With HSE06, we obtain for Ba4N2HBr (R-3m) a calculated band gap Eg of 2.00 eV. With r2SCAN+rVV10, we obtain for SrIn2P2 (P63/mmc) a calculated band gap Eg of 0.79 eV.